crystal  case  method  remark  result
CoCp(CO)2 adsorbed on α-cristobalite SiO2(101) with 4.9 F per nm²  coverage 0.61 per nm², intact  r²SCAN+rVV10  -  total Bader charge summed over the adsorbate atoms, net of nuclear charge 0.02 e; vacuum-level change caused by the adsorbate -0.52 eV
N2 on O-precovered Ir(111) (9.7 O/nm²)  1.03 nm² cell  rev-vdW-DF2  the search may have missed a lower arrangement of the layer  q_Bader(ads) 0.00 e; ΔΦ_ads -0.03 eV; top harmonic vibrational frequency of the adsorbed species 2349 cm⁻¹
Al(CH3)3 on Rh(111) with 1.3 hfac nm⁻² preadsorbed  1.57 nm² cell, hfac: hexafluoroacetylacetonate  rev-vdW-DF2  an adsorbed state may be short-lived  q_Bader(ads) 0.93 e; ΔΦ_ads -0.41 eV; top harmonic vibrational frequency of the adsorbed species 3033 cm⁻¹
NH2 on fluorinated α-Al2O3(0001), terminal F density 5.1 nm⁻², bridging F density 5.1 nm⁻²  coverage 0.73 per nm², intact  r²SCAN+rVV10  -  total Bader charge summed over the adsorbate atoms, net of nuclear charge 0.00 e; vacuum-level change caused by the adsorbate -0.96 eV; adsorbate magnetic moment, Hirshfeld spin analysis, magnitude 0.87 μ_B
SiH(CH3)3 on F-precovered Mo(110) (10.7 F/nm²)  1.12 nm² cell  rev-vdW-DF2  the layer rearranges into a higher form than its reference, and a lower one may exist; the layer has a lower arrangement that the search missed  q_Bader(ads) 0.17 e; ΔΦ_ads -0.54 eV; top harmonic vibrational frequency of the adsorbed species 3053 cm⁻¹
CF4 adsorbed on bare Pd(111)  coverage 0.95 per nm², intact  r²SCAN+rVV10  -  total Bader charge summed over the adsorbate atoms, net of nuclear charge -0.04 e; change in work function on adsorption (ΔΦ) -0.16 eV
Ti(CH3CH(CH3)O)4 adsorbed on Si-terminated C54-TiSi2(111) precovered with 4.4 I per nm²  1.82 nm² cell  rev-vdW-DF2  -  q_Bader(ads) -0.07 e; ΔΦ_ads -0.18 eV; top harmonic vibrational frequency of the adsorbed species 3022 cm⁻¹
Al(CH3CH(CH2)CH3)Cp adsorbed on Al/Ru-terminated RuAl(110)  -  rev-vdW-DF2  an adsorbate's ring lies on the surface, and has nearly left its metal; some starts fell apart, so it may be short-lived  q_Bader(ads) 0.09 e; Δφ on adsorption at 1.77 nm² per adsorbate -0.42 eV; top harmonic vibrational frequency of the adsorbed species 3082 cm⁻¹
Ta(NtBu)(NEt2)3 adsorbed on Si(111), with one Cl on each top Si atom  coverage 0.65 per nm², intact  r²SCAN+rVV10  the gap nearly closes, so it's sensitive to the cell and method  total Bader charge summed over the adsorbate atoms, net of nuclear charge 0.02 e; vacuum-level change caused by the adsorbate -0.10 eV
Mo(CO)6 adsorbed on fluorinated rutile TiO2(110), with 5.2 terminal F and 5.2 bridging F per nm²  coverage 0.87 per nm², intact  r²SCAN+rVV10  the gap nearly closes, so it's sensitive to the cell and method; the surface is metastable, as it has a lower form  total Bader charge summed over the adsorbate atoms, net of nuclear charge 0.10 e; vacuum-level change caused by the adsorbate -0.35 eV
CH2 on F-precovered Ru(0001) (11.8 F/nm²)  1.02 nm² cell  rev-vdW-DF2  -  q_Bader(ads) -0.22 e; ΔΦ_ads 0.02 eV; top harmonic vibrational frequency of the adsorbed species 2938 cm⁻¹
C2 adsorbed on η2-CuAl(001) terminated by Al and Cu (axes b < c < a)  -  rev-vdW-DF2  -  q_Bader(ads) -1.65 e; Δφ on adsorption at 1.23 nm² per adsorbate 0.19 eV; top harmonic vibrational frequency of the adsorbed species 1788 cm⁻¹
AlH(CH3) on Al-terminated Al3Ta(110) with 17.2 F atoms per nm² preadsorbed  1.4 nm² cell  rev-vdW-DF2  the surface itself rearranges; the layer rearranges into a lower form than its reference; an adsorbed state may be short-lived; the layer has a lower arrangement that the search missed; may include a further rebuilding of the surface; the layer is metastable  q_Bader(ads) 0.44 e; ΔΦ_ads -0.42 eV; top harmonic vibrational frequency of the adsorbed species 3047 cm⁻¹
adsorbed SiH2Cl on Sc–Si-terminated ScSi(010) (lattice constants ordered c < a < b)  -  rev-vdW-DF2  some starts fell apart, so it may be short-lived  q_Bader(ads) -1.04 e
CH3CH(CH3)NCHCNC(CH3)CH3 adsorbed on the Co/Si-terminated CoSi2(110) surface  -  rev-vdW-DF2  -  q_Bader(ads) -1.69 e; Δφ on adsorption at 1.62 nm² per adsorbate -0.87 eV; top harmonic vibrational frequency of the adsorbed species 3060 cm⁻¹